Computed values

PBEsol on HSE06 geometries predicts that yttrium substituting for aluminum paired with carbon substituting for aluminum in alpha-Al2O3 (charge state +2, total spin 1/2, approximate point group C1) has a spin population summed over all Al atoms of -0.01 electrons, a spin population summed over all C atoms of 0.00 electrons, a spin population summed over all O atoms of 1.00 electrons and a spin population summed over all Y atoms of 0.01 electrons.
r²SCAN-D4/SMD//B3LYP-D4 gives Ge–Si bond cleavage in GeH(SiH3)(OH)-SiH3 (a cluster model of SiGe) by aqueous F⁻ in the presence of NH4⁺ (extra explicit H2O: 3, etchant: 1 mol/L, preassociated, pathway: direct, no adduct) (remark: this method missed its lab check; the change with temperature is unreliable; rough, as its top isn't a saddle; ωB97M-V's barriers for Ge and SiGe are far above those from measured etch rates) a per-bond log10 TST rate (rate in s⁻¹) for 1 M preassociated etchant at T = 80 °C of -8.7.
DFT-r2SCAN gives osmium substituting for aluminum in AlN (net magnetization 2 μB (q = +3), 1 μB (q = +2)) (remark: such energies were too low in their lab check) a vertical photoluminescence energy for electron capture at charge +3 of 4.11 eV and a vertical optical ionization energy, hole to the valence band, initial charge state +3 of 0.80 eV.
r²SCAN+rVV10 gives the band of the bend of NH bonded to C and two Cu (the 3rd highest in wavenumber of 4 such; one mode per cell) at the reacting site after the step aniline → NHPh* + H* (aniline dissociates at a bond to H) on clean (111) surface of copper (cell covering 0.9 square nanometres) (remark: not checked against measurements; the product may have lower forms) an absolute IR intensity A per cell (E-field perpendicular to the surface) of 10 km/mol.
DFT-r2SCAN predicts that an O atom (neighbours Ga at 1.88 Å (which has 4 O), Zn at 1.97 Å (4 O), Zn at 2.02 Å (4 O), Zn at 2.42 Å (5 O)) in amorphous Ga-Zn-O with Ga:Zn = 1:2 (quenched, defect-free, sample ID 7) (remark: not checked against measurements; a learned potential made the glass) has an initial-state oxygen 1s core-electron binding energy minus its mean value in the film without defects of -0.19 eV.
DFT-r2SCAN gives interstitial fluorine in fluorite CaF2 (net magnetization 0 μB (q = +1), 1 μB (q = 0)) (remark: the spin is unsure; may be a broken-symmetry spin state; one charge would lose its carrier to a band; such energies were too low in their lab check) a vertical photoluminescence energy for electron capture at charge +1 of 5.82 eV and a vertical optical ionization energy, hole to the valence band, initial charge state +1 of 2.21 eV.
ωB97X-D3(BJ) predicts that the reactant complex of the gas-phase reaction Ru(C2H5)Cp(CO)2 + Si(OH)2(OSiH3)2 → Ru(OSi(OH)(OSiH3)2)Cp(CO)2 + C2H6 (singlet; second reactant: a molecular model of a geminal silanol; surface modeled: silica) has a d(Ru–C) for the bond broken by the reaction of 2.14 Å, a Ru-C Mayer bond order (bond broken by the reaction) of 0.90, a d(H–O) for the bond broken by the reaction of 0.97 Å, a H-O Mayer bond order (bond broken by the reaction) of 0.88, a d(Ru–O) for the bond formed by the reaction of 3.86 Å and a Ru-O MBO (bond formed on reaction) of 0.00.
DFT-HSE06 gives polar orthorhombic (Pca21) HfO2 with Ca on 6.25% of the cation sites and Ta on 12.5% of the cation sites (stress-free, one quasi-random Hf26Ta4Ca2O64 cell) (remark: not checked against measurements) a Hill bulk modulus, BH of 201 GPa and a GH of 106 GPa.
G0W0@ωB97X-D3(BJ)//ωB97X-D3(BJ) predicts that gaseous Cr(C6H6) (name: (benzene)chromium) (remark: not checked against measurements) has an IE of occupied level 1, numbered from the top with degenerate levels merged of 5.4 eV, an IE of occupied level 2, numbered from the top with degenerate levels merged of 6.5 eV, an IE of occupied level 3, numbered from the top with degenerate levels merged of 6.6 eV, an IE of occupied level 4, numbered from the top with degenerate levels merged of 10.1 eV, an IE of occupied level 5, numbered from the top with degenerate levels merged of 10.4 eV and an IE of occupied level 6, numbered from the top with degenerate levels merged of 13.0 eV.
r²SCAN+rVV10 gives the reaction Al-O + HCl → Al-Cl + H-O of one molecule with one Al-O bond in Zr2Al2O7 glass (at one 1.85 Å bond picked for a low transition state, with the attacked Al bonded to 5 O, and the leaving O to 1 Al and 3 Zr at angles of 91°, 101° and 110° to the bond, in the product) (remark: a learned potential made the glass; other bonds change too; the molecule falls apart with no barrier; the attacked bond doesn't fully break) a net charge on the attacked Al by Bader partitioning of 2.51 e, a net atomic charge of the leaving O from Bader analysis of -1.43 e, a QTAIM charge of the molecule's Cl atom of -0.80 e and a Bader charge on the transferred H atom of 0.63 e.
DD-PBE0 on HSE06 geometries gives nitrogen substituting for oxygen paired with molybdenum substituting for indium in bixbyite In2O3 (charge +1, spin 1/2, on the In site with 6 O at a mean 2.19 Å, about C1 symmetry, nucleus: In with 6 O at 2.12 to 2.27 Å, 3.37 Å from the atom with the most spin) (remark: the isotropic part lacks core polarization) a ¹¹⁵In isotropic hyperfine constant of 187 MHz and a ¹¹⁵In anisotropic HF coupling A_aniso (A∥ = A_iso + 2A_aniso) of 4.19 MHz.
optB88-vdW//rev-vdW-DF2 predicts that C2H5 coadsorbed with EtCp on Ru(0001) (EtCp preadsorbed at 1.9 nm⁻²) (1.59 nm² of surface per periodic cell) (remark: the same calculation in rev-vdW-DF2 missed its lab check on clean surfaces) has a ΔE_form (ref. CH4(g) and H2(g)) of 1.07 eV.